Calculated properties

DFT (PBEsol) predicts that AuLaPdY in #216 has a ΔH_f of -0.75 eV/atom.